Calculations on AlMgSc2 (P4/mmm) with r²SCAN yield a 3d-projected electron count per Sc site in the occupied bands of 2.0, a centroid of the occupied Sc 3d PDOS (EF = 0) of -1.31 eV, a 3p-projected electron count per Al site in the occupied bands of 2.7 and a centroid of the occupied Al 3p PDOS (EF = 0) of -2.31 eV.

Calculations on VTiGeC (P-6m2) with r²SCAN yield a 3d-projected electron count per Ti site in the occupied bands of 2.9, a centroid of the occupied Ti 3d PDOS (EF = 0) of -2.77 eV, a 3d-projected electron count per V site in the occupied bands of 3.9, a centroid of the occupied V 3d PDOS (EF = 0) of -2.64 eV, a 4s-projected electron count per Ge site in the occupied bands of 1.5 and a centroid of the occupied Ge 4s PDOS (EF = 0) of -8.94 eV.

With r²SCAN+rVV10, we obtain for pilsenite (Bi4Te3) (R-3m) a 6s-projected electron count per Bi site in the occupied bands of 1.9, a centroid of the occupied Bi 6s PDOS (EF = 0) of -11.12 eV, a 6p-projected electron count per Bi site in the occupied bands of 2.9, a centroid of the occupied Bi 6p PDOS (EF = 0) of -3.21 eV, a 5s-projected electron count per Te site in the occupied bands of 1.9 and a centroid of the occupied Te 5s PDOS (EF = 0) of -11.55 eV.

Calculations on TaW3Mo8 (Cmmm) with r²SCAN yield a 5d-projected electron count per Ta site in the occupied bands of 3.9, a centroid of the occupied Ta 5d PDOS (EF = 0) of -2.66 eV, a 5d-projected electron count per W site in the occupied bands of 4.9, a centroid of the occupied W 5d PDOS (EF = 0) of -3.11 eV, a 4d-projected electron count per Mo site in the occupied bands of 5.2 and a centroid of the occupied Mo 4d PDOS (EF = 0) of -2.89 eV.

Calculations on EuSrNa2F8 (I-4m2) with r²SCAN yield a 5d-projected electron count per Eu site in the occupied bands of 1.0, a normalized first moment of the occupied Eu 5d projected density of states about the VBM of -2.33 eV, a 4f-projected electron count per Eu site in the occupied bands of 5.9, a normalized first moment of the occupied Eu 4f projected density of states about the VBM of -1.60 eV, a 2p-projected electron count per F site in the occupied bands of 5.6 and a normalized first moment of the occupied F 2p projected density of states about the VBM of -1.36 eV.

Calculations on Sn4RhBa (Cmcm) with r²SCAN yield a 5p-projected electron count per Ba site in the occupied bands of 5.9, a centroid of the occupied Ba 5p PDOS (EF = 0) of -13.84 eV, a 4d-projected electron count per Rh site in the occupied bands of 8.5, a centroid of the occupied Rh 4d PDOS (EF = 0) of -2.65 eV, a 5s-projected electron count per Sn site in the occupied bands of 1.6 and a centroid of the occupied Sn 5s PDOS (EF = 0) of -7.20 eV.

Calculations on Ce4CS3 (P2/c) with r²SCAN yield a 5d-projected electron count per Ce site in the occupied bands of 2.0, a 4f-projected electron count per Ce site in the occupied bands of 1.2, a centroid of the occupied Ce 4f PDOS (EF = 0) of -0.47 eV, a 2p-projected electron count per C site in the occupied bands of 3.1, a centroid of the occupied C 2p PDOS (EF = 0) of -1.73 eV and a 3p-projected electron count per S site in the occupied bands of 4.5.

With r²SCAN, we obtain for La2RhGe3 (Pmm2) a 5d-projected electron count per La site in the occupied bands of 2.0, a centroid of the occupied La 5d PDOS (EF = 0) of -2.37 eV, a 4f-projected electron count per La site in the occupied bands of 0.2, a centroid of the occupied La 4f PDOS (EF = 0) of -1.58 eV, a 4d-projected electron count per Rh site in the occupied bands of 8.4 and a centroid of the occupied Rh 4d PDOS (EF = 0) of -2.34 eV.

With r²SCAN, we obtain for LaYPd4Ge2 (P-6m2) a 4d-projected electron count per Pd site in the occupied bands of 9.3, a centroid of the occupied Pd 4d PDOS (EF = 0) of -3.50 eV, a 4s-projected electron count per Ge site in the occupied bands of 1.4, a centroid of the occupied Ge 4s PDOS (EF = 0) of -9.06 eV, a 4p-projected electron count per Ge site in the occupied bands of 3.0 and a centroid of the occupied Ge 4p PDOS (EF = 0) of -3.14 eV.

With r²SCAN, we obtain for Al5Ag7Ca (Imm2) a 4d-projected electron count per Ag site in the occupied bands of 9.8, a centroid of the occupied Ag 4d PDOS (EF = 0) of -5.51 eV, a 3p-projected electron count per Al site in the occupied bands of 2.7 and a centroid of the occupied Al 3p PDOS (EF = 0) of -3.69 eV.

Calculations on SnInCa2 (P21/m) with r²SCAN yield a 5p-projected electron count per Sn site in the occupied bands of 3.7 and a centroid of the occupied Sn 5p PDOS (EF = 0) of -1.81 eV.

With r²SCAN, we obtain for NiCo3 (R-3m) a 3d-projected electron count per Co site in the occupied bands of 7.8, a centroid of the occupied Co 3d PDOS (EF = 0) of -2.94 eV, a 3d-projected electron count per Ni site in the occupied bands of 8.8 and a centroid of the occupied Ni 3d PDOS (EF = 0) of -2.41 eV.

Calculations on Tc3Sc3Pa (R3m) with r²SCAN yield a 4d-projected electron count per Tc site in the occupied bands of 6.3 and a centroid of the occupied Tc 4d PDOS (EF = 0) of -1.91 eV.

Calculations on HgCuSI (Pna21) with r²SCAN+rVV10 yield a 3d-projected electron count per Cu site in the occupied bands of 9.8, a normalized first moment of the occupied Cu 3d projected density of states about the VBM of -1.68 eV, a 5d-projected electron count per Hg site in the occupied bands of 9.9, a normalized first moment of the occupied Hg 5d projected density of states about the VBM of -7.40 eV, a 3p-projected electron count per S site in the occupied bands of 4.9 and a normalized first moment of the occupied S 3p projected density of states about the VBM of -4.28 eV.

With r²SCAN+U+rVV10, we obtain for MnAgCl4 (C2/c) a 4d-projected electron count per Ag site in the occupied bands of 9.9, a normalized first moment of the occupied Ag 4d projected density of states about the VBM of -1.86 eV, a 3d-projected electron count per Mn site in the occupied bands of 5.1, a normalized first moment of the occupied Mn 3d projected density of states about the VBM of -4.37 eV, a 3p-projected electron count per Cl site in the occupied bands of 5.5 and a normalized first moment of the occupied Cl 3p projected density of states about the VBM of -2.97 eV.

Calculations on Ni9Cr2W (P4/mmm) with r²SCAN yield a 5d-projected electron count per W site in the occupied bands of 5.1, a centroid of the occupied W 5d PDOS (EF = 0) of -4.13 eV, a 3d-projected electron count per Cr site in the occupied bands of 5.1, a centroid of the occupied Cr 3d PDOS (EF = 0) of -2.25 eV, a 3d-projected electron count per Ni site in the occupied bands of 8.8 and a centroid of the occupied Ni 3d PDOS (EF = 0) of -2.34 eV.

Calculations on CoY2LaCa (P4/mmm) with r²SCAN yield a 3d-projected electron count per Co site in the occupied bands of 8.0 and a centroid of the occupied Co 3d PDOS (EF = 0) of -1.86 eV.

With r²SCAN, we obtain for AlZnLa2 (P4/mmm) a 3p-projected electron count per Al site in the occupied bands of 2.0 and a centroid of the occupied Al 3p PDOS (EF = 0) of -1.37 eV.

With r²SCAN, we obtain for PdNiCo2N (P4/mmm) a 3d-projected electron count per Co site in the occupied bands of 7.6, a centroid of the occupied Co 3d PDOS (EF = 0) of -2.84 eV, a 3d-projected electron count per Ni site in the occupied bands of 8.7, a centroid of the occupied Ni 3d PDOS (EF = 0) of -2.23 eV, a 4d-projected electron count per Pd site in the occupied bands of 9.4 and a centroid of the occupied Pd 4d PDOS (EF = 0) of -2.90 eV.

Calculations on SrPd3Ag9 (C2/m) with r²SCAN yield a 4d-projected electron count per Pd site in the occupied bands of 9.6, a centroid of the occupied Pd 4d PDOS (EF = 0) of -2.37 eV, a 4d-projected electron count per Ag site in the occupied bands of 9.9 and a centroid of the occupied Ag 4d PDOS (EF = 0) of -4.66 eV.

Calculations on IrVTa2 (P42/mmc) with r²SCAN yield a 5d-projected electron count per Ta site in the occupied bands of 4.1, a centroid of the occupied Ta 5d PDOS (EF = 0) of -2.71 eV, a 3d-projected electron count per V site in the occupied bands of 3.8, a centroid of the occupied V 3d PDOS (EF = 0) of -1.73 eV, a 5d-projected electron count per Ir site in the occupied bands of 7.8 and a centroid of the occupied Ir 5d PDOS (EF = 0) of -3.80 eV.

Calculations on HgZnSeS (R3m) with r²SCAN+rVV10 yield a 3p-projected electron count per S site in the occupied bands of 5.1 and a normalized first moment of the occupied S 3p projected density of states about the VBM of -2.78 eV.

With r²SCAN, we obtain for Ga3In2Y3O12 (Ia-3d) a 4d-projected electron count per Y site in the occupied bands of 1.1, a normalized first moment of the occupied Y 4d projected density of states about the VBM of -2.53 eV, a 5s-projected electron count per In site in the occupied bands of 0.5, a normalized first moment of the occupied In 5s projected density of states about the VBM of -4.65 eV, a 5p-projected electron count per In site in the occupied bands of 0.7 and a normalized first moment of the occupied In 5p projected density of states about the VBM of -2.89 eV.

With r²SCAN, we obtain for AuRhZr6 (Pm-3) a 4d-projected electron count per Zr site in the occupied bands of 3.1, a centroid of the occupied Zr 4d PDOS (EF = 0) of -1.38 eV, a 4d-projected electron count per Rh site in the occupied bands of 8.3, a centroid of the occupied Rh 4d PDOS (EF = 0) of -2.46 eV, a 5d-projected electron count per Au site in the occupied bands of 9.4 and a centroid of the occupied Au 5d PDOS (EF = 0) of -5.20 eV.

With r²SCAN, we obtain for UAsP (P4/nmm) a 6d-projected electron count per U site in the occupied bands of 2.8, a 5f-projected electron count per U site in the occupied bands of 2.9, a centroid of the occupied U 5f PDOS (EF = 0) of -0.90 eV, a 4s-projected electron count per As site in the occupied bands of 1.6, a centroid of the occupied As 4s PDOS (EF = 0) of -10.81 eV and a 4p-projected electron count per As site in the occupied bands of 3.2.

Calculations on AgLuSrS3 (C2/m) with r²SCAN yield a 4d-projected electron count per Ag site in the occupied bands of 9.8, a normalized first moment of the occupied Ag 4d projected density of states about the VBM of -3.61 eV, a 5d-projected electron count per Lu site in the occupied bands of 1.9, a 4f-projected electron count per Lu site in the occupied bands of 14, a normalized first moment of the occupied Lu 4f projected density of states about the VBM of -4.87 eV and a 3p-projected electron count per S site in the occupied bands of 5.0.

Calculations on HfCo2Sn2 (Pmmn) with r²SCAN yield a 5p-projected electron count per Sn site in the occupied bands of 2.8 and a centroid of the occupied Sn 5p PDOS (EF = 0) of -3.61 eV.

With r²SCAN+rVV10, we obtain for Pu2ScBr6 (C2/m) a 3d-projected electron count per Sc site in the occupied bands of 1.6, a normalized first moment of the occupied Sc 3d projected density of states about the VBM of -3.35 eV, a 6d-projected electron count per Pu site in the occupied bands of 1.8, a 5f-projected electron count per Pu site in the occupied bands of 5.6, a normalized first moment of the occupied Pu 5f projected density of states about the VBM of -0.93 eV and a 4p-projected electron count per Br site in the occupied bands of 5.2.

Calculations on CdAsBr (P21/m) with r²SCAN+rVV10 yield a 4d-projected electron count per Cd site in the occupied bands of 10, a normalized first moment of the occupied Cd 4d projected density of states about the VBM of -8.82 eV, a 4s-projected electron count per As site in the occupied bands of 1.8, a normalized first moment of the occupied As 4s projected density of states about the VBM of -11.15 eV, a 4p-projected electron count per As site in the occupied bands of 3.7 and a normalized first moment of the occupied As 4p projected density of states about the VBM of -3.29 eV.

With r²SCAN+rVV10, we obtain for Bi3Pd4Ba2Sb (P-4m2) a 5p-projected electron count per Ba site in the occupied bands of 6.0, a centroid of the occupied Ba 5p PDOS (EF = 0) of -13.62 eV, a 4d-projected electron count per Pd site in the occupied bands of 9.4, a centroid of the occupied Pd 4d PDOS (EF = 0) of -3.01 eV, a 6s-projected electron count per Bi site in the occupied bands of 1.8 and a centroid of the occupied Bi 6s PDOS (EF = 0) of -11.16 eV.

Calculations on AlIn2Y6 (P-62m) with r²SCAN yield a 3p-projected electron count per Al site in the occupied bands of 2.6 and a centroid of the occupied Al 3p PDOS (EF = 0) of -1.49 eV.

With r²SCAN, we obtain for SnPt2CaSb (P21/m) a 5s-projected electron count per Sb site in the occupied bands of 1.7, a centroid of the occupied Sb 5s PDOS (EF = 0) of -10.25 eV, a 5p-projected electron count per Sb site in the occupied bands of 3.7 and a centroid of the occupied Sb 5p PDOS (EF = 0) of -4.08 eV.